DFT results

Task: estimate the DFT (PBEsol) result for N segregated at the Σ5 (210)[001] symmetric tilt grain boundary in bcc Mo (A = 0.89 nm² per solute) (remark: only its sign in r2SCAN was checked against measurements).
Answer: Rice-Wang ΔW_sep per solute, most favorable free-surface site on either side of the fracture (< 0 embrittling) -0.72 eV

Task: estimate the r²SCAN+rVV10 result for tin cluster containing 6 atoms, supported on ruthenium(0001) (most stable structure located, not reacted with the substrate) (remark: this method missed its lab check).
Answer: binding energy per atom relative to isolated adatoms (positive = bound) 0.17 eV, average binding energy per atom of the supported cluster, free-atom reference (positive = bound) 4.87 eV, dissociation energy into adsorbed 4-atom and 2-atom clusters 0.22 eV and dissociation energy into adsorbed 3-atom and 3-atom clusters 0.19 eV

Task: estimate the scalar-relativistic r²SCAN result for an isolated system of one neutral cobalt atom and one neutral tin atom (pair potential normalized to the Coulomb repulsion of the bare nuclei, lowest electronic state obtained) (remark: not checked against measurements; r2SCAN's free Co atom has a configuration that isn't the lowest in CCSD(T)).
Answer: screening function at an interatomic distance of 1.6 Å 0.000738, screening function at an interatomic distance of 1.8 Å 0.000164, screening function at an interatomic distance of 2 Å -0.000121 and screening function at an interatomic distance of 2.2 Å -0.000253

Task: estimate the rev-vdW-DF2 result for SiH2Cl2 on the Si-terminated (10-12) surface of NbSi2 precovered with 5.2 I/nm² (supercell area of 1.53 nm²) (remark: this method missed its lab check on clean surfaces; the surface itself rearranges).
Answer: adsorption energy ΔE_ads (exothermic negative) -0.51 eV

Task: estimate the r²SCAN ΔSCF on r²SCAN+rVV10 geometries result for a surface N atom (bonded to 3 Si; 1.2 Å below the surface's top heavy atom; one of 3 alike) of β-Si3N4 (0001) facet functionalized with NH2 at 6.0/nm² and NH at 6.0/nm² (remark: its lab check passed, but had no case like this).
Answer: binding energy Eb of the nitrogen 1s level with respect to the vacuum level on a scale anchored to one measured peak 400.59 eV, XPS chemical shift of N 1s from the substrate component 0.17 eV, initial-state contribution to the N 1s core-level shift relative to the substrate peak -0.10 eV and final-state (screening) contribution to the N 1s binding energy shift from the substrate line 0.27 eV

Task: estimate the r²SCAN-D4//ωB97X-D3(BJ) result for gaseous Al(tBu)Cl2 (name: (tert-butyl)dichloroaluminium) (remark: this method's mean absolute error is over its lab check's limit).
Answer: first vertical ionization energy 9.22 eV

Task: estimate the PBEsol + non-self-consistent spin-orbit coupling on rescaled r²SCAN geometries result for a free-standing 0.27 nm thick (110) film of iridium (Ir) (Fm-3m) (thickness 2 ML, temperature 300 K, current direction [001]) (remark: not checked against measurements).
Answer: Sharvin conductance per unit width 3.89 G₀/nm, ballistic conductance per unit cross-sectional area 1.11 ×10¹⁵ S/m², bulk-normalized ballistic conductance per area 0.570 and conductivity relative to bulk at the same constant relaxation time 0.253

Task: estimate the a collision-limit estimate on PBE0-D3(BJ) result for the gas-phase reaction Cu(hfac)2(NH2Me) → Cu(hfac)2 + MeNH2 (hfac: hexafluoroacetylacetonato) (remark: not checked against measurements).
Answer: log10 k∞ (s⁻¹), upper bound, 200 °C 9.7, log10 k∞ (s⁻¹), upper bound, 300 °C 11.1 and log10 k∞ (s⁻¹), upper bound, 400 °C 12.1

Q: What does RPBE + Boltzmann transport with electron-phonon scattering give for K (Im-3m)?
A: The intrinsic (phonon-limited) resistivity ρ at 295 K is 7.56 μΩ-cm and the electron mean free path λ at 295 K, from the ρλ product and the phonon-limited resistivity is 31.3 nm.

Task: estimate the HSE06 (partly with r²SCAN force constants) + T-matrix and Boltzmann transport result for Y replacing Al in 2H-aluminium nitride (defect charge q = 0, n_def = 1 × 10^20 cm^-3, T = 300 K, RTA solution) (remark: the same calculation in r2SCAN missed its lab check).
Answer: phonon frequency at 50% cumulative lattice thermal conductivity 6.0 THz and phonon MFP Λ at κ_cum/κL = 50% 76 nm

Q: What does r²SCAN-D4//ωB97X-D3(BJ) give for the gas-phase dissociative electron attachment e⁻ + i-C3F7CN → CF3CFCN + CF3⁻ (parent molecule: heptafluoroisobutyronitrile) (remark: not checked against measurements)?
A: The thermochemical onset at 0 K is 1.49 eV.

Task: estimate the a collision-limit estimate on ωB97M(2)//PBE0-D3(BJ) result for the gas-phase reaction Pt(thd)2 → Pt(thd) + thd (thd: 2,2,6,6-tetramethyl-3,5-heptanedionato) (remark: not checked against measurements).
Answer: log10 k∞ (s⁻¹), upper bound, 200 °C -31.3, log10 k∞ (s⁻¹), upper bound, 300 °C -21.7 and log10 k∞ (s⁻¹), upper bound, 400 °C -14.9